Calculated properties

Compound; Space group; Case; Theory; Formation energy [eV per atom]
Ti2.2Mn0.8AlC; #221; random alloy; r2SCAN; -0.53